Simulation summary

Crystal  Symmetry  Case  Method  Remark  Formation energy [eV]
In4Ga3P6As  Cm  neutral P vacancy (site 3 of 6), 42-atom cell, from the pure elements  DFT-PBEsol  -  3.14
Ag2 Au7  P-31m, #162  neutral Ag vacancy defect, Au-rich environment, 27 atoms per supercell  DFT (r2SCAN)  -  0.53
Ca1 Cl2 H12 O6  P321, #150  neutral O vacancy defect (4-fold site), 42-atom simulation cell, with respect to the elemental phases  DFT (LDA)  doubtful: it includes the strain energy of another functional's geometry  3.98
Ga2 Hf1 Pd3  P-3m1, #164  neutral Ga vacancy defect (next to 6 Hf and 8 Pd), 36-atom simulation cell, with respect to the elemental phases  r2SCAN+SOC  -  1.97